Simulation summary

According to HSE, a sheet of In2Sb2Te5Se has a calculated band gap of 0.75 eV.